crystal  space group  method  remark  result
Hf$_{7}$B$_{6}$CN$_{2}$  Cmmm  r²SCAN  -  mean atoms-in-molecules (AIM) basin volume for Hf 12.0 Å3; mean atoms-in-molecules (AIM) basin volume for B 10.0 Å3; mean atoms-in-molecules (AIM) basin volume for C 13.5 Å3; mean atoms-in-molecules (AIM) basin volume for N 12.4 Å3
ScZr  Pmmn  r²SCAN  -  ⟨q$_{Bader}$⟩(Sc) 1.00 e; ⟨q$_{Bader}$⟩(Zr) -1.00 e
InAl2N3  Cc  r²SCAN  -  electron effective mass 0.26 mₑ
Pd$_{6}$AuAl$_{2}$  Fmmm  r²SCAN  -  nearest-neighbour bond length d(Pd–Al) 2.61 angstrom; nearest-neighbour bond length d(Pd–Au) 2.69 angstrom
RbCmS4  P4/nbm  r2SCAN+rVV10  -  E$_{f}$ -1.40 eV per atom
CaZr$_{2}$S$_{4}$  Cmcm  r²SCAN  -  Re ε$_{r}$ at 633 nm wavelength 6.5; ε$_{2}$ at 633 nm 6.8
Ti$_{3}$NbB$_{4}$  Pm  r²SCAN  -  partial DOS of Ti 3d states at E$_{F}$ per eV and Ti atom 0.77; partial DOS of Nb 4d states at E$_{F}$ per eV and Nb atom 0.65; partial DOS of B 2p states at E$_{F}$ per eV and B atom 0.072
WGe$_{2}$  Pnma  r²SCAN  metallic, and in good metals electrons carry most of the heat  electronic thermal conductivity from the Wiedemann–Franz law at room temperature 20 W m⁻¹ K⁻¹; B/G 1.42; longitudinal sound velocity 5.56 km s⁻¹; sound velocity v$_{T}$ (shear mode) 3.35 km s⁻¹; mean sound speed 3.70 km s⁻¹; θ$_{D}$ 440 K; lower limit of lattice thermal conductivity 1.1 W m⁻¹ K⁻¹